Q: What does PBE0-D3(BJ) give for the gas-phase reaction SiHEt3 → SiEt3 + H?
A: The Si-H distance to the leaving ligand in the reactant is 1.497 Å, the total Wiberg-Mayer bond order to the leaving ligand is 0.92, the relaxed force constant of the bond that breaks is 266 N/m, the Bader charge on the leaving ligand in the reactant is -0.69 e and the electronic dissociation energy to unrelaxed fragments is 390 kJ/mol.